First-principles data

the reaction 5 NiAl(s) + Ni(PF3)4(g) → 4 AlF3(s) + 3 Ni2P(s) + AlP(s) by RPBE//rev-vdW-DF2 (remark: this method missed its lab check, putting depositions too far uphill) -> ΔG_rxn (200 °C, each gas at 1 bar) -12.79 eV, ΔG_rxn (300 °C, each gas at 1 bar) -12.46 eV, ΔG_rxn (400 °C, each gas at 1 bar) -12.13 eV
reaction Sc(Me-amd)3(g) → Sc(s) + 3 C2H4(g) + 6 HCN(g) + 9/2 H2(g), Me-amd: N,N'-dimethylacetamidinate by RPBE//rev-vdW-DF2 (remark: this method missed its lab check, putting depositions too far uphill) -> ΔG_rxn (400 °C, each gas at 1 bar) -0.38 eV
reaction 4 Al(C2H5)3(g) + TiCl4(g) → Ti(s) + 4 Al(C2H5)2Cl(g) + 4 C2H4(g) + 2 H2(g) by r2SCAN+rVV10//rev-vdW-DF2 (remark: this method missed its lab check, putting depositions too far uphill) -> ΔG_rxn (200 °C, each gas at 1 bar) 0.34 eV, ΔG_rxn (300 °C, each gas at 1 bar) -0.32 eV, ΔG_rxn (400 °C, each gas at 1 bar) -0.98 eV